Simulation summary

1. clean Ru(0001), O atom (bonded to C, and to Ru of the surface; accepting an H bond from O) of intact adsorbed 2,2,6,6-tetramethyl-3,5-heptanedione (enol), θ = 0.63 nm⁻²: r2SCAN+rVV10 bond length O-C 1.39 Å, bond length O-Ru (to the surface) 2.03 Å, hydrogen-bond length from H to its acceptor (accepted from O) 1.51 Å, height above the adsorbate-free surface's top heavy atom 2.0 Å
2. amorphous Si2N2O surface with NH2, OH and NH densities of 1.7, 3.4 and 3.4 nm⁻², respectively, O atom (in CO; bonded to C; accepting an H bond from N) of reacted CO (turned into CH2NO (with NH2 from the slab, on Si)), θ = 0.85 nm⁻²: r2SCAN+rVV10 (remark: one small patch, and a learned potential made the glass; the surface is metastable, as it has a lower form; other products may be lower) bond length O-C 1.23 Å, hydrogen-bond length from H to its acceptor (accepted from N) 2.17 Å, height above the adsorbate-free surface's top heavy atom 0.9 Å
3. amorphous Al2O3 surface with OH at an areal density of 7.2 nm⁻², O atom (bonded to C and Ti; one of 2 alike) of intact adsorbed Ti(OiPr)4, θ = 0.45 nm⁻²: r2SCAN+rVV10 (remark: one small patch, and a learned potential made the glass; the surface is metastable, as it has a lower form; a bond of the surface opens) bond length O-C 1.42 Å, bond length O-Ti 1.79 Å, height above the adsorbate-free surface's top heavy atom 2.1 Å
4. clean Mo(110), O atom (bonded to C, and to Mo of the surface; one of 2 alike) of intact adsorbed dicobalt hexacarbonyl tert-butylacetylene, θ = 0.65 nm⁻²: r2SCAN+rVV10 (remark: partly dissociated, with a bond stretched by over 18%) bond length O-C 1.28 Å, bond length O-Mo (to the surface) 2.12 Å, height above the adsorbate-free surface's top heavy atom 2.2 Å